PBE0 predicts that Sr2BaF6 (space group P-3m1) has a calculated band gap of 9.55 eV. GW (G0W0 from r2SCAN) gives Rb2AgVSe4 (space group Fddd) (start: r²SCAN) a calculated band gap of 1.75 eV.